formula, case, method, remark, "reaction energy of filling the O vacancy (negative if favourable) (from ½F2, charge 0 when empty and +1 when filled, Fermi level at the conduction band minimum) [eV]", "reaction energy of filling the O vacancy (negative if favourable) (from ½F2, charge +2 when empty and +1 when filled, Fermi level at the conduction band minimum) [eV]"
F on O's site in amorphous InGaZnO4 of low density (4.75 g/cm³), "at an O site originally bonded to Ga at 1.82 Å, In at 2.06 Å, In at 2.11 Å", DFT-HSE06, a learned potential made the glass; not checked against measurements; one site in one model, -3.88, -4.43